Calculated properties

| Formula | Symmetry | System | Theory | Result | measured |
|---|---|---|---|---|---|
| Co1 Ni1 Ru6 Si4 | Pm | - | DFT-PBE | ρ_calc 9.084 g/cm3; mean nearest-neighbour distance 2.407 Å; a-axis length 5.237 Å; b lattice parameter 3.961 Å; cell length c 7.372 Å; conventional unit-cell parameter β 91.08 ° | - |
| body-centered cubic magnesium metal | - | - | DFT-PBE | ρ_calc 1.770 g/cm3; a-axis length 3.572 Å | Mg (phase not stated): density 1.74 g/cm³ (hexagonal) |
| S1 Se1 Sn2 | R-3m | - | DFT-PBEsol | ρ_calc 5.823 g/cm3; mean nearest-neighbour distance 2.898 Å; a-axis length 4.131 Å; cell length c 20.17 Å; d_min(Sn–any atom) 2.877 Å | - |
| Pd1 Pt1 Si1 | F-43m | -1.5% biaxial strain parallel to (001) | DFT-PBEsol | ρ_calc 12.05 g/cm3; mean nearest-neighbour distance 2.453 Å; minimum first-shell distance around Pd 2.453 Å; largest Pd–ligand distance in the first coordination shell 2.453 Å; strain perpendicular to the (001) plane 3.030 % | - |